First-principles data

Formula	Space group	System	Method	Remark	Result
interstitial O in a bcc W Σ27 (1 -4 1)/(-11 -4 5) asymmetric GB with 35.4° misorientation	-	site ranked 80 of 88 by stability with a machine-learned interatomic potential (1 = most stable), 0.78 solute atoms/nm²	r2SCAN	not checked against measurements; it moved off that site as it relaxed	segregation energy vs. lowest-energy bulk site in W (E<sub>seg</sub> < 0: bound) -0.90 eV
α-quartz SiO<sub>2</sub>	P3<sub>2</sub>21	Zr on the Si site complexed with the O self-interstitial, spin magnetic moments of 1 and 0 μB in charge states -1 and -2, respectively, metastable in charge state -1	r2SCAN + one-dimensional multiphonon theory with HSE06 coupling	the repulsion is overstated; depends on where the coupling is taken; such values missed their lab check badly, and real capture can be far faster	electron capture cross section by direct multiphonon emission at 300 K for the defect in charge state -1 1.4e-21 cm²
h-BN	P63/mmc	C on B's site next to a vacancy of N, at the measured lattice, charge -1, spin 1/2, about C1 symmetry, nucleus: C with 2 B at 1.55 to 1.71 Å and 1 N at 1.60 Å, part of the defect and with the most spin	HSE06	this charge is never the stable one	principal ¹³C hyperfine coupling constant of smallest magnitude 18.8 MHz; middle principal component of the carbon-13 HFC tensor (ordered by magnitude) 20.1 MHz; ¹³C hyperfine principal value A<sub>zz</sub> (largest in magnitude) 196 MHz; core-polarization contribution to the ¹³C isotropic hyperfine coupling constant -67.6 MHz
fluorine incorporated in place of oxygen in an amorphous Ga-Zn-O network (Ga-to-Zn ratio of 1 to 2)	-	O site originally coordinated by Ga (1.77 Å) and two Zn (1.90 and 1.96 Å)	HISS	a learned potential made the glass; not checked against measurements; one site in one model	reaction energy ΔE for V_O (charge 0) + ½F<sub>2</sub> → filled site (charge +1) with E<sub>F</sub> at the conduction band minimum (negative if favourable) -3.86 eV; reaction energy ΔE for V_O (charge +2) + ½F<sub>2</sub> → filled site (charge +1) with E<sub>F</sub> at the conduction band minimum (negative if favourable) -6.23 eV
(110) face of zinc-blende ZnS covered with one H<sub>2</sub>S per outermost zinc atom, with one in three molecules dissociated into SH and H	-	band of the S-H stretch of hydrogen-bonded SH2 bonded to Zn (the higher in wavenumber of 2 such; one mode per cell) at the reacting site after the step S-H* + MoO2Cl2 → S-MoO2Cl* + HCl, cell area 1.2 nm²	rev-vdW-DF2	the product may have lower forms	band position (harmonic approximation) 2428 cm⁻¹
F-substituted cubic SrTiO<sub>3</sub> (Pm-3m) ([F] = 6.2×10²⁰ cm⁻³, 1.23% of O sites)	-	periodic neutral impurities, r2SCAN lattice of the undoped host, spin-orbit coupling neglected	TASK on r2SCAN geometries	the same calculation in HSE06 missed its lab check; forms that distort the whole host were lower	computed dopant-induced band-gap change ΔE<sub>g</sub> between host-derived band edges 0.087 eV
oxygen interstitial defect in amorphous In-Ga-Zn oxide of metal composition In:Ga:Zn = 2:1:1	-	per-site values, averaged	HSE06 + transition-state theory with r2SCAN prefactors	a learned potential made the glass; not checked against measurements; it may sooner change its charge at most sites; a lower hop is often missed; leaves out hops that are too fast for the theory, which lowers the mean	decimal logarithm of the per-second rate at which the extra oxide ion moves on over the lowest barrier, charge -2, at 400 °C 5.9
clean β-Ga<sub>2</sub>O<sub>3</sub>(010) surface	-	gain peak (mostly the antisymmetric C-H stretch of CH3 bonded to N) in the infrared difference spectrum (after less before, reacting groups only, field normal to the surface, 20 cm-1 line width) of the step SiMe3(NMe2) → SiMe3* + NMe2*, cell area 1.4 nm²	r2SCAN+rVV10	such values missed their lab check in r2SCAN+rVV10; the product may have lower forms	band position (harmonic approximation) 3137 cm⁻¹
clean (001) surface of Si<sub>0.5</sub>Ge<sub>0.5</sub>, 2×1-reconstructed	-	band of the Si-H stretch of SiH3 bonded to Si (the higher in wavenumber of 2 such; 2 modes per cell) at the reacting site after the step Si2H6(g) → Si2H5* + H* (at the two atoms of one dimer (bare Si and bare Si)), cell area 2.5 nm²	r2SCAN+rVV10	the product may have lower forms	lowest harmonic frequency in the band 2201 cm⁻¹; maximum harmonic wavenumber among the band's modes 2221 cm⁻¹; harmonic frequency (E ⊥ surface) 2221 cm⁻¹; harmonic wavenumber ν̃ probed by an in-plane electric field 2203 cm⁻¹
adsorbed nickel cluster of 6 atoms on clean RuO<sub>2</sub>(110)	-	lowest-energy 2D structure, lying flat	PBEsol	the slab's magnetism may be an artefact	shortest Ni-Ni distance in the cluster 2.31 Å; nearest-neighbour distance to surface O 1.83 Å; total Bader charge of the cluster 2.18 e; total Hirshfeld spin moment of the cluster 4.0 μB; cluster adhesion energy referenced to the unrelaxed gas-phase cluster in its supported shape (positive means bound) 11.99 eV
amorphous In-Ga-Zn oxide (In:Ga:Zn = 3:2:1)	-	O atom (bonded to 3 In and 1 Zn; 3.20 Å from the defect) at an O vacancy holding one H (charge +1; as H on metal; the missing O was bonded to 1 In, 1 Ga and 2 Zn; nearest metals In at 2.0 Å, Zn at 2.1 Å, Zn at 2.3 Å, Ga at 2.5 Å and In at 3.6 Å)	r2SCAN	not checked against measurements; a learned potential made the glass; includes a lasting rearrangement of the glass; without the cell's charged background, about 0.2 eV higher per unit of positive charge; with the core hole its sign may differ	O 1s binding energy shift in the initial-state approximation, relative to the O mean in the pristine film 0.08 eV; change in the atom's initial-state O 1s binding energy on introducing the defect 0.06 eV
La interstitial in a-MgSiO<sub>3</sub>	-	charge state +3, ground-state site in each structural model, averaged over models	r2SCAN	this method missed its lab check; a learned potential made the glass	separation of the lanthanum atom from its closest neighbor 2.34 Å
monoclinic ZrO<sub>2</sub>	P2<sub>1</sub>/c	Tc on the Zr site, charge +2, spin 1/2, about C1 symmetry, nucleus: O with 1 Tc at 1.81 Å and 2 Zr at 2.27 to 2.28 Å, 1.81 Å from the atom with the most spin	HSE06	-	¹⁷O A-tensor eigenvalue of smallest magnitude 7.62 MHz; intermediate-magnitude principal value of the ¹⁷O hyperfine tensor 20.4 MHz; ¹⁷O A-tensor eigenvalue of largest magnitude -24.8 MHz; core correction A<sub>1c</sub> to the ¹⁷O Fermi-contact hyperfine coupling 2.35 MHz
SnO	P4/nmm	litharge structure, in tension along [001], other stresses relaxed	optB88-vdW	not checked against measurements	engineering strain at the peak of the tensile stress–strain curve 17.5 %
PtAl2	Fm-3m	Fe migration by the vacancy mechanism, on Al's site, paired with a vacancy of Al, rich limits set by the pure elements or spontaneous vacancies, ignoring other compounds	optB86b-vdW on r2SCAN geometries	the same calculation in r2SCAN missed its lab check; diffusion in real samples may be far faster	activation energy of diffusion with equilibrium vacancies, Pt-rich 1.91 eV; activation energy of diffusion with equilibrium vacancies, Al-rich 3.24 eV
clean (111) surface of nickel	-	surface Ni atom (bonded to H and 9 Ni; level with the adsorbate-free surface's top heavy atom; one of 2 alike) beside the adsorbed product of the step SiH4 → SiH3* + H*, adsorbate coverage of 1.20 per nm²	r2SCAN on r2SCAN+rVV10 geometries	the product may have lower forms	net Bader charge of the nickel atom in the ground state 0.03 e; final-state Bader charge of Ni, including the core-hole charge 0.19 e; m<sub>spin</sub> at the Ni site (ground state) 0.65 μB; local spin moment of Ni in the presence of the core hole -0.03 μB
In<sub>0.5</sub>Ga<sub>0.5</sub>As(110) (clean surface)	-	C atom (bonded to H and 2 O) of intact adsorbed HCOOH, adsorbate coverage of 0.69 per nm²	PBEsol ΔSCF on r2SCAN+rVV10 geometries	not checked against measurements; the alloy is an ordered stand-in; less sure, as electrons probably drifted into a level that the hole pulls down	C 1s BE relative to that of C coordinated to H and 2 O in HCOOH vapor -2.62 eV
corundum (Al<sub>2</sub>O<sub>3</sub>)	-	C on the Al site, spin magnetic moments of 0 and 1 μB in charge states -1 and -2, respectively, metastable in charge state -1	r2SCAN	it has rearranged away from the named sites; one charge is never the lowest (negative U)	ΔQ (-1/-2) 6.12 amu^½ Å; ΔR<sub>max</sub> between charge states -1 and -2 0.95 Å
SiCl<sub>3</sub>I* → SiCl<sub>3</sub>* + I* on the Si-terminated Mo<sub>5</sub>Si<sub>3</sub>(110) surface	-	-	RPBE//rev-vdW-DF2	not checked against measurements	reaction energy at infinite separation of the adsorbed species -1.49 eV
F-terminated m-HfO<sub>2</sub>(-111) (18.3 F nm⁻²)	-	reaction Hf(CF3COO)* + 3 F* → Hf vacancy + HfF3(CF3COO)(g) at a top Hf atom (originally bonded to 6 F; already out on the surface, 6.3 Å from its lattice site), with surface reconstruction, 1.31 nm² surface cell	RPBE//r2SCAN+rVV10	not checked against measurements; the surface has many rebuilt forms, and lower ones may exist; the surface is metastable, as it has a lower form	E<sub>des</sub>(etch product) 0.48 eV
perovskite SrZrO3 with 1 Zn for Zr and 1 O vacancy in 8 formula units	-	lowest arrangement found, stress-free, space group P1, pseudocubic axes a ≤ b ≤ c	PBEsol on r2SCAN+rVV10 geometries	not checked against measurements	average Born effective charge of Zn along the a axis 1.54 e; mean zinc dynamical effective charge along the b axis 2.83 e; site-averaged BEC of Zn along c 2.85 e; average Born effective charge of O along the a axis -2.62 e; mean oxygen dynamical effective charge along the b axis -2.72 e; site-averaged BEC of O along c -2.73 e
rutile SnO<sub>2</sub>, clean (110) surface	-	ordered monolayer of the thiol C6H5F9S (R-SH → RS* + H*, R = 1H,1H,2H,2H-perfluorohexyl, H* on a surface anion), grafting density 1.86 molecules/nm², 2 per simulation cell	r2SCAN+rVV10 on rev-vdW-DF2 geometries	this kind of calculation missed its lab check; sensitive to the slab's thickness; such changes were mostly too negative	change in work function after coating, taken as the vacuum-level step with band bending neglected -0.56 eV
Ru substituting for Al at the Σ5 (310)[001] symmetric tilt grain boundary in L12 Al3Sc	-	0.95 solute atoms per nm²	LAK + Landauer transport	the same calculation in r2SCAN missed its lab check on pure metals' clean boundaries; may not be converged	Δγ<sub>GB</sub> (specific resistance change from the clean GB) 0.030 fΩ m²; RA product 1.84 fΩ m²; average probability of electron reflection 51.5 %; areal Landauer conductance 0.2799 ×10¹⁵ S/m²
Ni<sub>2</sub>Si	Pnma	Rh in an interstitial position	PBEsol on r2SCAN geometries	not checked against measurements; it pushes an atom of Ni off its site	dissolution energy of Rh, referenced to bulk Rh 2.84 eV
N2O adsorbed on bare hexagonal La2O3(0001)	-	coverage 0.83 per nm², intact	RPBE-D3//r2SCAN+rVV10	-	E<sub>slab</sub>+ads − E<sub>slab</sub> − E<sub>ads</sub>,free -0.19 eV
monoclinic HfO<sub>2</sub>(001) bearing 7.6 bridging OH per nm² (hydroxylated)	-	reaction O-H* + O-SiCl3* → (O)2SiCl2* + HCl (later ligand exchange; following O-H* + SiCl4 → O-SiCl3* + HCl; the grafted Si is bonded to two O and one OH of the surface), 1.06 nm² supercell	transition-state theory on r2SCAN+rVV10	this method missed its lab check on barriers; the forward barrier counts from a state in which a bond has already changed; the products lie above the transition state	log10 k (s⁻¹) from an intermediate, T = 100 °C 2.7; log10 k (s⁻¹) from an intermediate, T = 200 °C 4.9; log10 k (s⁻¹) from an intermediate, T = 300 °C 6.3; log10 k (s⁻¹) from an intermediate, T = 400 °C 7.3
amorphous indium zinc oxide with an atomic In:Zn ratio of 1:2	-	In atom (bonded to 5 O; 3.76 Å from the defect) at interstitial H (charge -1; as a hydroxyl; nearest metals Zn at 2.5 Å, In at 2.8 Å, Zn at 2.9 Å, Zn at 3.1 Å and In at 3.1 Å)	HSE06 on r2SCAN geometries	such values missed their lab check, which had only other elements; a learned potential made the glass; it may ionize in a larger cell; metals trap two of the electrons, and in HSE06 such forms are almost never as stable as charge +1	¹¹⁵In quadrupolar coupling constant C_Q -170 MHz
surface step Ir(CH<sub>2</sub>CHCH<sub>2</sub>)(CO)<sub>3</sub>* + O* → Ir(CO)<sub>3</sub>* + CH<sub>2</sub>CH(CH<sub>2</sub>)O* on the (100) face of iridium	-	-	r2SCAN+rVV10//rev-vdW-DF2	this method puts whole depositions too far uphill	reaction energy at infinite separation of the adsorbed species -0.31 eV
AlAs (F-43m) with 6.25% of the As atoms replaced by S (1.4×10²¹ cm⁻³)	-	periodic neutral impurities, r2SCAN lattice of the undoped host, spin-orbit coupling neglected	TASK on r2SCAN geometries	not checked against measurements	host-core-aligned shift of the valence band maximum (VBM) with doping -0.108 eV; spectral weight retained by the valence band edge 93 %; projection of the VBM state onto S 1.4 %; host-core-aligned shift of the conduction band minimum (CBM) with doping -0.138 eV; unfolded spectral weight of the conduction band minimum 99 %; CBM weight on S 4.9 %
amorphous multicomponent oxide with In, Ga and Zn cations in a mole ratio of 1:1:2	-	metal atom (of those within 4 Å) whose 1s level changes most at an O vacancy (charge +2)	r2SCAN	such values missed their lab check, which had only other elements; a learned potential made the glass; most sites include a lasting rearrangement of the glass	¹¹⁵In NMR quadrupolar coupling magnitude abs(C_Q), averaged over 7 In sites 298 MHz; min abs(C_Q) for ¹¹⁵In over 7 sites where that atom is In 176 MHz; max abs(C_Q) for ¹¹⁵In over 7 sites where that atom is In 380 MHz; ¹¹⁵In NQCC (C_Q) magnitude scatter (1σ, N = 7 In sites) 73 MHz
inward diffusion of H at the Ru(10-11) surface	-	1.5 H atoms/nm², from its most stable site up to 2.15 Å deep to that 2.15 to 4.3 Å deep	RPBE on rescaled rev-vdW-DF2 geometries	the same calculation in rev-vdW-DF2 missed its lab check	overall energy barrier without zero-point correction 0.37 eV
amorphous In-Ga-Zn oxide (In:Ga:Zn = 4:2:3)	-	18 O atoms (those within 4 Å of the defect) at an O vacancy with one H 2.7 Å away (charge -1; as H on metal; the missing O was bonded to 1 In, 1 Ga and 1 Zn; the metals nearest to the vacant site are Zn at 1.8 Å, In at 1.8 Å, In at 2.8 Å, In at 2.9 Å and Ga at 3.1 Å)	r2SCAN	not checked against measurements; a learned potential made the glass; metals trap two of the electrons, and in HSE06 such forms are almost never as stable as charge +1; without the cell's charged background, about 0.2 eV higher per unit of positive charge	initial-state ⟨E<sub>B</sub>(defect) − E<sub>B</sub>(no defect)⟩ for the O 1s level of the same atoms -0.15 eV